Task: estimate the r2SCAN result for intermetallic Mg5Al2 [No. 72].
Answer: interband ε2 (0.5 eV) 61, interband ε2 (0.75 eV) 32, interband ε2 (1 eV) 38, interband ε2 (1.25 eV) 77, interband ε2 (1.5 eV) 70 and interband ε2 (2 eV) 30

Task: estimate the r2SCAN result for La2Cu4ZnSi3 [P-4m2].
Answer: interband ε2 (0.5 eV) 72, interband ε2 (0.75 eV) 36, interband ε2 (1 eV) 25, interband ε2 (1.25 eV) 19, interband ε2 (1.5 eV) 14 and interband ε2 (2 eV) 14

Task: estimate the r2SCAN result for Cu2HgSnTeS3 [No. 8].
Answer: interband ε2 (3 eV) 5.1 and interband ε2 (5 eV) 8.0

Q: What does r2SCAN give for NbNi2B2 (niobium nickel boride) [No. 139]?
A: The interband ε2 (0.5 eV) is 70, the interband ε2 (0.75 eV) is 41, the interband ε2 (1 eV) is 28, the interband ε2 (1.25 eV) is 23, the interband ε2 (1.5 eV) is 22 and the interband ε2 (2 eV) is 21.